Computed values

Compound	System	Theory	Remark	¹⁷O quadrupolar coupling constant C_Q [MHz]	Asymmetry parameter η of the electric field gradient tensor
InGaZnO₄ (amorphous)	O atom (bonded to 1 Ga and 3 Zn; 3.89 Å from the defect) at interstitial H (charge -1; as a hydroxyl; nearest metals Zn at 2.4 Å, Zn at 2.4 Å, Zn at 2.5 Å, In at 2.7 Å and Ga at 2.8 Å)	DFT (r2SCAN)	such values missed their lab check; a learned potential made the glass; metals trap two of the electrons, and in HSE06 such forms are almost never as stable as charge +1; includes a lasting rearrangement of the glass	-3.12	0.69